Computed values

With r2SCAN, we obtain for vacancy-mediated potassium diffusion in IrAl (Pm-3m, no. 221) (on Ir's site, paired with a vacancy of Ir) a Bader charge of K in the lowest-energy configuration of 0.42 e, a m_K, lowest-energy state of 0 μB, a ΔV_rel (ground state) of 6.4 Å³, a d_min(K-Al) in the lowest-energy configuration of 2.66 Å and a d_min(K-Ir) in the lowest-energy configuration of 2.96 Å.